Computed values

[MN12-SX] ordered Mg0.5Zn0.5MoAs2 in P-3m1, no. 164: calculated band gap E_g = 0.00 eV
[PBEsol+U] YVS4 in I4_1/a, no. 88: calculated band gap E_g = 0.70 eV